- LaMg5Ga3 in Cmcm: r2SCAN width of hyperbolic range 0.00 eV, mean interband ε2 from 800 to 2500 nm 49
- Zn3Ag4 in P6/mmm: r2SCAN width of hyperbolic range 0.00 eV, mean interband ε2 from 800 to 2500 nm 18
- Pd5AgAu6 in Cmmm: r2SCAN width of hyperbolic range 0.00 eV, mean interband ε2 from 800 to 2500 nm 24
- Zr4YS8 in R-3m: r2SCAN width of hyperbolic range 0.58 eV, mean interband ε2 from 800 to 2500 nm 3.3
- tetragonal mercury(II) oxide: r2SCAN width of hyperbolic range 0.11 eV, mean interband ε2 from 800 to 2500 nm 0.46
- Sn2Rh4YCa in P-6m2: r2SCAN width of hyperbolic range 0.00 eV, mean interband ε2 from 800 to 2500 nm 38
- Ga2Cu5Sc in P4/mmm: r2SCAN width of hyperbolic range 0.00 eV, mean interband ε2 from 800 to 2500 nm 40
- AlRhY in Pnma: r2SCAN width of hyperbolic range 0.00 eV, mean interband ε2 from 800 to 2500 nm 45
- UMn4Al8 in I4/mmm: r2SCAN width of hyperbolic range 0.00 eV, mean interband ε2 from 800 to 2500 nm 41
- Au2In2Bi in Cmc21: r2SCAN width of hyperbolic range 0.00 eV, mean interband ε2 from 800 to 2500 nm 80
- Sn4Au4Ba in C2/m: r2SCAN width of hyperbolic range 0.00 eV, mean interband ε2 from 800 to 2500 nm 45
- PtMg in P4/mmm: r2SCAN width of hyperbolic range 0.00 eV, mean interband ε2 from 800 to 2500 nm 23
- SrIrPdGaSn in P4/nmm: r2SCAN width of hyperbolic range 0.00 eV, mean interband ε2 from 800 to 2500 nm 33
- La5MgAl4 in P4/mmm: r2SCAN width of hyperbolic range 0.00 eV, mean interband ε2 from 800 to 2500 nm 40
- PdRhRuNb in Pmmm: r2SCAN width of hyperbolic range 0.00 eV, mean interband ε2 from 800 to 2500 nm 43
- Mg2NiCuGa4 in Amm2: r2SCAN width of hyperbolic range 0.00 eV, mean interband ε2 from 800 to 2500 nm 40
- Pd3IrSr2Ge4 in P-4m2: r2SCAN width of hyperbolic range 0.00 eV, mean interband ε2 from 800 to 2500 nm 35
- Al8Mn4Hf in I4/mmm: r2SCAN width of hyperbolic range 0.00 eV, mean interband ε2 from 800 to 2500 nm 41
- Al3AgPd2 in P4/mmm: r2SCAN width of hyperbolic range 0.00 eV, mean interband ε2 from 800 to 2500 nm 7.0
- Zn4Ag8Ba in I4/mmm: r2SCAN width of hyperbolic range 0.00 eV, mean interband ε2 from 800 to 2500 nm 43
- AlZnAg2Sr in Imm2: r2SCAN width of hyperbolic range 0.00 eV, mean interband ε2 from 800 to 2500 nm 32
- V4IrGaC2 in P-6m2: r2SCAN width of hyperbolic range 0.00 eV, mean interband ε2 from 800 to 2500 nm 48
- Ag8Cu4La in I4/mmm: r2SCAN width of hyperbolic range 0.00 eV, mean interband ε2 from 800 to 2500 nm 61
- ZnPt3B in C2/m: r2SCAN width of hyperbolic range 0.00 eV, mean interband ε2 from 800 to 2500 nm 27
- Ga4AuAg3Ca2 in P-4m2: r2SCAN width of hyperbolic range 0.00 eV, mean interband ε2 from 800 to 2500 nm 37
- SrNi2Ir in R3m: r2SCAN width of hyperbolic range 0.00 eV, mean interband ε2 from 800 to 2500 nm 41
- Ni12EuB6 in R-3m: r2SCAN width of hyperbolic range 0.00 eV, mean interband ε2 from 800 to 2500 nm 44
- Ga3AuY3 in C2/m: r2SCAN width of hyperbolic range 0.00 eV, mean interband ε2 from 800 to 2500 nm 35
- Ni4YAs in Cmmm: r2SCAN width of hyperbolic range 0.00 eV, mean interband ε2 from 800 to 2500 nm 44
- Pd7P2Te in I4/mmm: r2SCAN width of hyperbolic range 0.00 eV, mean interband ε2 from 800 to 2500 nm 40
- SnTi4P2S in P-6m2: r2SCAN width of hyperbolic range 0.00 eV, mean interband ε2 from 800 to 2500 nm 36
- Ga3Ag5 in P-4m2: r2SCAN width of hyperbolic range 0.00 eV, mean interband ε2 from 800 to 2500 nm 59